Simulation summary

[r2SCAN] rutile GeO2 (P42/mnm, tetragonal), Os_Ge center, in its lowest form at each charge (remark: the spin is unsure; the supercell may bias an open shell's anisotropy; not checked against measurements): algebraically smallest eigenvalue of Pij, the elastic dipole tensor, in the +1 charge state with EF at the valence-band edge (positive if the crystal expands) = 6.0 eV, elastic dipole tensor, middle principal component, q = +1, EF at VBM, positive if the defect expands the lattice = 9.0 eV, highest elastic dipole principal value for the defect with charge +1, Fermi level at the top of the valence band (expansion positive) = 12.3 eV
[PBEsol on HSE06 geometries] ordered Hf0.5Zr0.5O2 (Pc, monoclinic), Ta_Hf–O_i, polar orthorhombic phase, Hf and Zr in alternate (001) planes, charge -2, spin 1/2, about C1 symmetry, nucleus: O with 1 Ta at 2.12 Å, 2 Zr at 2.17 to 2.21 Å and 1 Hf at 2.27 Å, 2.12 Å from the atom with the most spin: ¹⁷O isotropic hyperfine coupling constant = 0.91 MHz, ¹⁷O dipolar hyperfine coupling T (A∥ = a_iso + 2T) = -3.03 MHz, e²qQ/h for ¹⁷O = 1.32 MHz, net spin within the atom's Voronoi cell = 0.032 electrons
[r2SCAN on HSE06 geometries] zinc-blende GaP (F-43m), N on P's site next to S on P's site, charge 0, spin 1/2, about Cs symmetry, nucleus: Ga with 1 N at 2.03 Å and 3 P at 2.39 to 2.42 Å, 3.28 Å from the atom with the most spin, mean of 2 alike (remark: this charge is never the stable one): net spin within the atom's Voronoi cell = 0.033 electrons
[r2SCAN] TaC (Fm-3m, cubic), beryllium impurity atoms dissolved, rich limits set by the pure elements or spontaneous vacancies, ignoring other compounds (remark: not checked against measurements): equilibrium interstitial diffusion activation energy Q in the Ta-rich limit, measured from its lowest-energy site = 4.52 eV, equilibrium interstitial diffusion activation energy Q in the C-rich limit, measured from its lowest-energy site = 4.64 eV
[HSE06 + one-dimensional multiphonon theory] 4H-SiC, Al_Si–F_i, on the hexagonal site of Si, net spin 1 μB at charge -1 and 0 μB at charge -2 (remark: one charge is never the lowest (negative U); the pair isn't bound at some charges; from an extrapolated curve; near or past the s-wave limit, so it only shows fast capture; such values missed their lab check badly, and real capture can be far faster): σp(T = 300 K) for direct multiphonon capture of a hole at a defect of charge -2 = 4.3e-13 cm², σp(T = 150 K) for direct multiphonon capture of a hole at a defect of charge -2 = 7.3e-13 cm², σp(T = 450 K) for direct multiphonon capture of a hole at a defect of charge -2 = 3.6e-13 cm², hole capture coefficient Cp at 300 K by direct multiphonon capture, initial charge state -2 = 3.9e-06 cm³/s, thermal activation energy of σp near 300 K, hole capture by the defect in charge state -2 = -0.01 eV
[PBEsol ΔSCF on HSE06+D3(BJ) geometries] a-Al2O3/ML-WSe2, Al atom (bonded to 4 O at 1.71 to 1.89 Å; 1.7 Å from the defect's centre; 2.0 Å into the amorphous Al2O3 from the interface) at an O dangling bond (backed by two Al) (charge -1; 1.3 Å into the amorphous Al2O3 from the interface) in a stack (remark: atoms' shifts narrowly missed their lab check; one small model of the interface; the frozen core made Al's shifts 12% off in test molecules): Al 2p binding energy shift relative to the average inside the defect-free amorphous Al2O3 = -0.62 eV, Al 2p initial-state shift with respect to the average binding energy in the interior of the amorphous Al2O3 without the defect = -0.58 eV, final-state shift ΔEFS(Al 2p) vs. the mean line inside a-Al2O3 without the defect = -0.04 eV
[HSE06] O vacancy with added N near the interface of monoclinic HfO2(001) on amorphous SiO2, 0.6 Å into the amorphous SiO2 from interface 1 (remark: one site in one model; the defect moves or rebonds away from this site; includes a wider rearrangement of the stack; this method missed its lab check): +1/-1 transition energy with respect to the valence-band top of monoclinic HfO2 = 2.80 eV
[r2SCAN on HSE06 geometries] monoclinic HfO2, Ca_Hf–N_O, charge +2, spin 1/2, on the O site with 3 Hf at a mean 2.08 Å, about C1 symmetry, nucleus: O with 3 Hf at 2.13 to 2.20 Å and 1 Ca at 2.32 Å, 2.68 Å from the atom with the most spin (remark: in a test radical the isotropic part was over 25% off the all-electron value): ¹⁷O isotropic hyperfine coupling constant = -4.29 MHz, ¹⁷O dipolar hyperfine coupling T (A∥ = a_iso + 2T) = -3.59 MHz
[PBEsol] clean Si0.25Ge0.75(001)-2×1 slab, band of the bend of SiH bonded to two Ge and Si (2 modes per cell) at the reacting site after the step PH3(g) → PH2* + H* (at the two atoms of one dimer (bare Si and bare Si)), 2.5 nm² cell (remark: the product may have lower forms): intensity-weighted band center in the harmonic approximation = 576 cm^-1
[r2SCAN] amorphous indium gallium zinc oxide with an atomic ratio of In:Ga:Zn = 2:3:1, Ga atom (bonded to 5 O at 1.81 to 2.00 Å), defect-free, quenched sample 3 (remark: such values missed their lab check; a learned potential made the glass): NQCC C_Q for Ga-71 = -12.3 MHz, EFG asymmetry parameter η = 0.39
[PBE0-D3(BJ)/SMD//B3LYP-D4] scission of the germanium–oxygen bond in Ge(OH)3-OSiH3 (a molecular model for the oxide of SiGe) by HF in water, 1 further explicit water, etchant at 1 mol/L, associative path (remark: this method missed its lab check; the change with temperature is unreliable): log10 of the Eyring rate constant per bond (s⁻¹) at 80 °C and 1 M etchant = 4.3
[HSE06] diamond cubic Si (Fd-3m), Sn on Si's site next to Te on Si's site, net spin 0 μB at charge +2 and 1 μB at charge +1 (remark: such barriers missed their lab check, and real ones can be far lower): classical thermal barrier for hole capture from the 1D configuration-coordinate model, starting charge state +1 = 2.44 eV
[HSE06 on r2SCAN geometries] amorphous In-Zn mixed oxide with a molar In-to-Zn ratio of 1:5, O atom (bonded to 4 Zn at 1.86 to 2.03 Å), defect-free, quenched sample 4 (remark: such values missed their lab check; a learned potential made the glass): ¹⁷O quadrupole coupling constant (C_Q) = -2.73 MHz
[rev-vdW-DF2] cyclo[CCHCH(O)CHCH]* → CHCCHCHCHO* on Pt(111) (remark: not checked against measurements): surface reaction energy ΔE, each adsorbate in its own cell = -0.53 eV
[HSE06] V_C near the nitrided SiO2/4H-SiC interface on the polar faces, 5.8 Å into the 4H-SiC from interface 2, the C face, (000-1), of 4H-SiC against nitrided SiO2, at a site bonded to 4 Si (remark: one site in one model; this method missed its lab check): U_eff (q = +1) = 0.11 eV, U_eff (q = 0) = 1.17 eV, U_eff (q = -1) = -0.07 eV
[PBE0-D3(BJ)/SMD//B3LYP-D4] aqueous Ga(OH)2(H2O)-OGa(OH)2(H2O) + HF + H3O⁺ reaction (Ga–O cleavage, Ga2O3 cluster model), 3 further explicit waters, etchant at 1 mol/L, its parts already together, a path on which the metal first binds the new group (remark: this method missed its lab check; includes the metal's uptake of water; the metal may hold too few waters; forms with a further bridge, which can be much lower, were left out): free energy of the pre-reaction complex with respect to the isolated reactants at 25 °C = -42.9 kJ/mol, free energy of the Ga–F bond-forming transition state TS1 relative to the isolated reactants at 25 °C = -20.4 kJ/mol, ΔG of the product complex vs. separated reactants (25 °C) = -54.4 kJ/mol
[LAK on r2SCAN geometries] amorphous indium gallium zinc oxide with an atomic ratio of In:Ga:Zn = 1:4:1, O atom (bonded to 1 In, 1 Ga and 1 Zn; 3.32 Å from the defect) at an O vacancy holding one H (charge -1; as H on metal; the missing O was bonded to 1 In and 2 Ga; nearest metals In at 1.8 Å, Ga at 1.8 Å, Ga at 2.4 Å, Ga at 3.2 Å and Ga at 3.3 Å) (remark: such values missed their lab check; a learned potential made the glass; metals trap two of the electrons, and in HSE06 such forms are almost never as stable as charge +1): ¹⁷O quadrupole coupling constant (C_Q) = 4.79 MHz
[RPBE//rev-vdW-DF2] reaction SiH2I2* → SiHI2* + H* on Ru/Si-terminated CsCl-type RuSi(110) with 2.1 trimethylenemethane (tmm) per nm² preadsorbed, 0.97 nm² cell, tmm: trimethylenemethane (remark: the surface itself rearranges; the layer rearranges into a higher form than its reference, and a lower one may exist; it may split as it lands; the barrier may be too low, as DFT didn't follow the whole path; the reactant is unbound in this method, so this means little): activation barrier relative to the adsorbed reactant = 0.11 eV
[harmonic transition-state theory on r2SCAN+rVV10//rev-vdW-DF2] Langmuir–Hinshelwood reaction of Ta(NH)I4* with H* yielding Ta(NH)I3* and HI* on N-terminated epsilon-TaN(10-11) (remark: the same calculation in rev-vdW-DF2 missed its lab check on barriers; a pose with a barely broken bond is lower; a much lower path may exist): base-10 logarithm of the per-site reverse rate constant in s⁻¹ at 300 °C and unit coverages = 6.9
[transition-state theory on r2SCAN+rVV10] Ru(10-10) with 4.4 F per nm² on its terrace, etch step *RuO + *F → RuOF(g) (the Ru is an adatom, and takes F from the terrace), 0.92 nm² cell (remark: not checked against measurements; its electronic state is in doubt; r2SCAN+rVV10's magnetism here may be an artefact; the products lie above the transition state; the saddle may be that of another motion): lg(k/s⁻¹) for passage over the barrier at 25 °C = 10.3, lg(k/s⁻¹) for passage over the barrier at 250 °C = 11.4, lg(k/s⁻¹) for passage over the barrier at 600 °C = 12.0
[HSE06+rVV10 on r2SCAN+rVV10 geometries] one K atom on free-standing monolayer 1H-MoS2 with O in place of both S atoms of one column (remark: not checked against measurements): through-plane migration barrier across the sheet from the landing site = 8.83 eV
[harmonic transition-state theory on r2SCAN+rVV10//rev-vdW-DF2] splitting of adsorbed H2 into 2 adsorbed hydrogen atoms on the iridium (211) surface carrying 1.8 CH2CHCH2 species per square nanometer, 1.09 nm² cell (remark: the same calculation in rev-vdW-DF2 missed its lab check on clean surfaces' barriers; the saddle is mainly another motion than the bond's breaking): base-10 logarithm of the per-site reverse rate constant in s⁻¹ at 300 °C and unit coverages = -1.8, log10 γ (reaction probability per gas-phase collision with the surface, no blocking by the layer, 300 °C) = -1.6
[HSE06] ZrSiO4 (I41/amd, tetragonal), Co_i center, with the pure elements as reservoirs (remark: a lower state may be missing; a hybrid suits this metal reservoir poorly; not checked against measurements): formation energy (EF = Eg/2) = 1.88 eV, most stable charge state with the Fermi level at midgap = 1 e, charge-state +3 formation energy (EF at the VB maximum) = -5.58 eV, charge-state +2 formation energy (EF at the VB maximum) = -4.47 eV, charge-state +1 formation energy (EF at the VB maximum) = -1.34 eV, charge-state 0 formation energy (EF at the VB maximum) = 4.27 eV
[collision theory for hard spheres 5 Å across] gas-phase abstraction pathway from Si(OCH3)4 + Cl to Si(OCH2)(OCH3)3 + HCl (remark: not checked against measurements; no saddle was found, and the real rate may be far lower): upper bound on log10 k_HPL at 100 °C (k in cm³/molecule/s) = -9.4, upper bound on log10 k_HPL at 200 °C (k in cm³/molecule/s) = -9.3, upper bound on log10 k_HPL at 300 °C (k in cm³/molecule/s) = -9.3, upper bound on log10 k_HPL at 400 °C (k in cm³/molecule/s) = -9.3